## Cl6Na2PbSn (R3, #146)
PBEsol results
εs: 19.3

## Fe3GaIr4 (P4/mmm, #123)
PBEsol results
remark: without LO-TO splitting
maximum zone-center phonon frequency (no LO-TO splitting): 267 1/cm

## wurtzite ZnO (P63mc), -0.8% biaxial strain in the (10-10) plane
LDA results
calculated smallest valence-to-conduction band gap at the same k-point: 0.809 eV
expt.: unstrained ZnO (wurtzite, P63mc): band gap 3.35 eV (300 K, direct)

## ordered PbS0.8Se0.2 (R-3m, #166)
PET-OMAD-S (machine-learned potential) results
elastic stiffness c44: 44.76 GPa
Hill-averaged Poisson ratio: 0.297
longitudinal sound velocity vl (polycrystalline): 3.284 km s⁻¹
polycrystalline transverse sound velocity: 1.766 km s⁻¹
Debye temperature (elastic): 197.5 K

## InSScSe (R3m, #160)
PBEsol results
elastic stiffness c44: 18.95 GPa
Hill-averaged Poisson ratio: 0.267
longitudinal sound velocity vl (polycrystalline): 3.986 km s⁻¹
polycrystalline transverse sound velocity: 2.248 km s⁻¹
Debye temperature (elastic): 261.8 K

## AgNaSn2Cl6 (R3)
PBEsol results
formation energy per atom: -1.08 eV/atom

## Sr2CuO4 (I4/mmm)
r²SCAN+D3(BJ) results
mean density of states in a window of roughly ±0.2 eV centred on EF: 0.306 states/eV per atom

## SbTe (I4/mmm, #139)
r2SCAN results
mean atomic volume: 32.0 Å³ per atom

## ordered Mo0.375W0.625 (Pmm2, #25), in the unit cell of Nb3W5
r2SCAN results
mean NN distance: 2.635 Å
⟨d⟩ from the Mo site to its 14 NNs: 2.981 Å

## AgFPbTe (P4/nmm, #129)
r²SCANh results
calculated E_gap: 1.64 eV

## ordered In0.5Ga0.5P (P3m1, #156), at a pressure of 1 GPa
r2SCAN results
volume change: -1.278 %

## ordered SrS0.25Se0.75 (P4/mmm, #123)
SevenNet-l3i5 (machine-learned potential) results
lowest zone-centre optic mode frequency (negative when imaginary): 44.62 1/cm

## ordered Mg0.75Hg0.25O (P3m1, #156)
SevenNet-l3i5+D3(BJ) (machine-learned potential) results
mean atomic volume: 13.4 Å³ per atom

## LaO2 (I4/mmm)
r²SCAN+D4 results
mean atomic volume: 13.5 Å³ per atom

## Pt3Rh (Pm-3m, #221), at a pressure of 6 GPa
PET-OMAD-S (machine-learned potential) results
remark: without LO-TO splitting
maximum zone-center phonon frequency (no LO-TO splitting): 224 1/cm

## FePt (P4/mmm), on the lattice of TaPt
PBEsol+DMFT results
largest local d moment surviving at long times in the paramagnet: 2.919 μB
largest instantaneous d-shell moment m_inst: 3.046 μB